Calculated properties

Calculations on Sr2HfSnO6 (I4/m) with rSCAN (remark: doubtful: the cell and its end members may not have kept one structure) yield an energy of mixing from SrSnO3 and SrHfO3 in the I4/mcm structure of -14.05 meV/atom.